DFT results

With the study of a defect (r2SCAN+rVV10, against HSE06's band edges), we obtain for a nitrogen dopant on an oxygen site (N_O) in (COS)(CO2)8 (#8) a ΔEf of the defect at midgap under optimal growth conditions for its formation of 3.00 eV.
With the study of a defect (r2SCAN, against HSE06's band edges), we obtain for a nitrogen dopant on an oxygen site (N_O) in Tl2PbTiO4 (#31) a ΔEf of the defect at midgap under optimal growth conditions for its formation of 2.60 eV.
With the study of a defect (r2SCAN, against HSE06's band edges), we obtain for hydrogen in an interstitial position (H_i) in tristrontium silicate (#130) a ΔEf of the defect at midgap under optimal growth conditions for its formation of 0.98 eV.
With the study of a defect (r2SCAN+rVV10, against HSE06's band edges), we obtain for hydrogen in an interstitial position (H_i) in SrAgTeF (#129) a ΔEf of the defect at midgap under optimal growth conditions for its formation of 2.31 eV and a H⁺ interstitial formation energy at the valence band edge of 1.28 eV.
Calculations on sodium in an interstitial position (Na_i) in rhombohedral yttrium oxyfluoride (#166) with the study of a defect (r2SCAN, against HSE06's band edges) yield a ΔEf of the defect at midgap under optimal growth conditions for its formation of 0.14 eV and an interstitial incorporation energy of sodium from its elemental phase, with the Fermi level at the centre of the band gap of 0.14 eV.
With the study of a defect (r2SCAN+rVV10, against HSE06's band edges), we obtain for hydrogen in an interstitial position (H_i) in MgBe3Te4 (#115) a ΔEf of the defect at midgap under optimal growth conditions for its formation of 1.46 eV.
With the study of a defect (r2SCAN, against HSE06's band edges), we obtain for hydrogen in an interstitial position (H_i) in B3AsP2 (#156) a ΔEf of the defect at midgap under optimal growth conditions for its formation of 2.99 eV.
Calculations on hydrogen in an interstitial position (H_i) in In2Ga7AlAs10 (#1) with the study of a defect (r2SCAN+rVV10, against HSE06's band edges) yield a ΔEf of the defect at midgap under optimal growth conditions for its formation of 2.01 eV.
With the study of a defect (r2SCAN, against HSE06's band edges, with one trapped carrier's self-interaction removed), we obtain for hydrogen in an interstitial position (H_i) in Hf2WO6F2 (#35) a ΔEf of the defect at midgap under optimal growth conditions for its formation of -0.18 eV.
Calculations on an arsenic dopant on a selenium site (As_Se) in Ac3AlSe6 (#36) with the study of a defect (r2SCAN, against HSE06's band edges, with one trapped carrier's self-interaction removed) yield a ΔEf of the defect at midgap under optimal growth conditions for its formation of 0.85 eV.
Calculations on hydrogen in an interstitial position (H_i) in CdAlSbTe (#31) with the study of a defect (r2SCAN+rVV10, against HSE06's band edges) yield a ΔEf of the defect at midgap under optimal growth conditions for its formation of 1.78 eV.
Calculations on hydrogen in an interstitial position (H_i) in Cu2BeSiTe4 (#121) with the study of a defect (r2SCAN, against HSE06's band edges) yield a ΔEf of the defect at midgap under optimal growth conditions for its formation of 1.59 eV.
With the study of a defect (r2SCAN+rVV10, against HSE06's band edges, with one trapped carrier's self-interaction removed), we obtain for As on Se's site in Mg18GeSe13S6 (R-3) a ΔEf of the defect at midgap under optimal growth conditions for its formation of 1.66 eV.
Calculations on hydrogen in an interstitial position (H_i) in enargite-type copper thiophosphate with the study of a defect (r2SCAN, against HSE06's band edges) yield a ΔEf of the defect at midgap under optimal growth conditions for its formation of 2.03 eV.
With the study of a defect (r2SCAN+rVV10, against HSE06's band edges), we obtain for a carbon dopant on a nitrogen site (C_N) in Ga2AlN3 (#36) a ΔEf of the defect at midgap under optimal growth conditions for its formation of 1.84 eV.
Calculations on a manganese dopant on a germanium site (Mn_Ge) in β-cristobalite-type germanium dioxide (#122) with the study of a defect (r2SCAN, against HSE06's band edges) yield a ΔEf of the defect at midgap under optimal growth conditions for its formation of 2.15 eV.